At the transition-state theory on r2SCAN+rVV10 level, the reaction Si-O + HF → Si-F + H-O of one molecule with one Si-O bond in amorphous Y2Si2O7 network (attack at the Si of one SiO4 unit, 1.64 Å bond taken as typical, leaving O shared by 2 Si with a bridging angle of 134°) (remark: not checked against measurements; a learned potential made the glass; other bonds change too; may be several orders of magnitude too high; the search is unsure in glasses with a metal; rough, as the saddle's unstable mode wasn't resolved; leaves out any barrier to the bond's final parting; no tunnelling or back reaction) shows a log10 of the rate in s⁻¹, normalized per bond, at the equilibrium gas loading for 1 bar and 25 °C of -12.4.
According to DFT-r2SCAN, gallium interstitial in amorphous W4N (relaxed from the largest voids, site-averaged) (remark: a learned potential made the glass) has an atoms-in-molecules (AIM) charge on Ga in its relaxed site of -0.05 e, a volume of the Bader basin of Ga at its resting site of 12.8 Å^3, a magnetic moment of Ga at its equilibrium site of 0 Bohr magnetons and a shortest interatomic distance from Ga after relaxation of 2.32 Å.
According to ωB97M-V/C-PCM//B3LYP-D4, Al–As bond cleavage in Al(OH)2(H2O)-AsH2 (a cluster model of AlAs) by OH⁻ in aqueous solution (hydrolysis reaction, 3 additional explicit waters, etchant concentration 1 mol/L) (remark: this method missed its lab check; the metal has fewer neighbors than in many solids, so may react far more easily than its film; the metal may hold too few waters; ωB97M-V's barriers on metals are below measured ones) has an overall free-energy barrier ΔG‡ (25 °C, largest climb from the reactants or any earlier minimum) of 20.9 kJ mol⁻¹ and a per-bond log10 TST rate (rate in s⁻¹) for 1 M etchant at T = 25 °C of 9.1.
At the r2SCAN+rVV10//rev-vdW-DF2 level, Ru(acac)2(CO)2 adsorbed on Ru(10-15) precovered with 4.1 CH3 per nm² (1.69 nm² cell, acac: acetylacetonate) (remark: the same calculation in rev-vdW-DF2 missed its lab check on clean surfaces) shows an adsorption energy ΔE_ads (exothermic negative) of -3.23 eV.